Computed values

NaLiTa2O6 [R3], neutral V_Ta center (site 1 of 2), 40-atom cell
functional: DFT (PBE)
remark: doubtful: the moment doesn't fit the electron count, so bands are partly filled on this k-mesh
computed largest spacing between adjacent energy levels near the Fermi level: 2.139 eV
computed E_LUMO − E_HOMO: 0.000 eV

tetrataenite (NiFe), (110)-oriented surface, 7.1 Å film
functional: DFT (PBE)
net magnetic moment μ: 1.74 Bohr magnetons per atom

diamond-cubic Ge [Fd-3m], (110) surface, 18.3 Å film, hydrogen-capped
functional: r2SCAN meta-GGA
excess energy per unit surface area vs. the bulk and free H2 molecules: 0.337 J m-2

WMoSe3Te [P3m1], Ta_W center, 1 in 4
functional: MACE-MPA-0+D3(BJ) (machine-learned potential)
substitution energy: -0.72 eV

TiWGe2Si2 [C2]
functional: DFT-LDA
DOS within ~0.4 eV of EF: 0.366 states/eV per atom

Tl3AsSe2S [Cm], (010)-oriented surface, 14.4 Å film
functional: WC
remark: doubtful: it includes the strain energy of another functional's geometry
surface energy: 0.30 J m-2

Ga4AlSb5 [Cm], neutral Sb vacancy (site 5 of 5), 30-atom cell, from the pure elements
functional: r2SCAN meta-GGA
remark: doubtful: it includes the strain energy of another functional's geometry
formation enthalpy: 3.92 eV

ordered GaAs0.75P0.25 [P-43m], Sb_P center, 1 in 4
functional: MACE-MPA-0+D3(BJ) (machine-learned potential)
substitution energy: 0.69 eV

ordered Sc0.5Al0.5N [R-3m], Ge_Al center, 1 in 7
functional: DFT-LDA
remark: doubtful: it includes the strain energy of another functional's geometry
substitution energy: 3.95 eV

ordered Mo0.75W0.25O3 [Im-3m]
functional: r2SCAN meta-GGA
E_f: -2.03 eV per atom

Y4Ge3 [I-43d]
functional: r2SCAN meta-GGA
unit-cell parameter a: 8.845 Å

Sc2GaAl2N5 [Imm2]
functional: DFT-LDA
remark: doubtful
hole effective mass mh* harmonically averaged over directions: 1.018 m_e